## InGa(BO₃)₂ in R3̄
r2SCAN+rVV10 results
largest principal effective mass of holes: 5.93 m₀
separation ΔE between the top valence band and the next lower band at the hole band edge: 0.40 eV
minimum interband spacing to the next-higher band over near-edge electron states: 2.86 eV
smallest separation ΔE_min to the next band for near-edge hole states: 0.05 eV

## Zr5Al4 in P63/mcm, (11-22) surface
r2SCAN results
electron work function: 4.0 eV

## MnRhP in P-62m
r2SCAN results
calculated density: 7.82 g/cm^3
cohesive energy per atom: 4.76 eV atom⁻¹

## magnesium fluoride in P3̄1m
TASK results
calculated difference between the minimum direct gap and the fundamental gap with the TASK functional: 0.00 eV

## CdI2-type zinc hydroxide
r2SCAN+rVV10 results
formation energy from the elements: -1.3 eV atom⁻¹
experiment: Zn(OH)2 (P212121): formation enthalpy = -641.9 kJ/mol (single crystal, 298 K)

## In₆WO₁₂ in R3̄
r2SCAN results
formation energy from the elements: -1.9 eV atom⁻¹

## Pb3BiTe5 in P3m1
r2SCAN results
calculated density: 7.67 g/cm^3
energy above the convex hull of competing phases: 60 meV atom⁻¹
cohesive energy per atom: 2.81 eV atom⁻¹
electronic DOS g(EF): 0.58 per eV per atom

## CsLa2Au3Si3 in P-6m2
PBE results
V/N: 26 Å^3/atom